aqueous cleavage of the Si-O bond of Si(CH3)3-OSiH3 (a cluster model of a low-k organosilicate) by water (helped by F⁻), 3 further explicit waters, etchant at 1 mol/L, direct path with no adduct; LC-ωPBE-D3(BJ)/SMD//B3LYP-D4 (remark: this method missed its lab check; the change with temperature is unreliable); log10 of the Eyring rate per bond in s⁻¹ (80 °C, 1 mol/L of etchant) -6.4
aqueous cleavage of the Si-Ge bond of Si(OSiH3)2(GeH3)-GeH3 (a cluster model of SiGe under its native oxide) by water, 3 further explicit waters, in pure water, direct path with no adduct; LC-ωPBE-D3(BJ)/SMD//B3LYP-D4 (remark: this method missed its lab check; the change with temperature is unreliable; ωB97M-V's barriers for Ge and SiGe are far above those from measured etch rates); log10 of the Eyring rate per bond in s⁻¹ (80 °C, in pure water) -1.4; log10 of the Eyring rate per bond in s⁻¹ (160 °C, in pure water) -0.3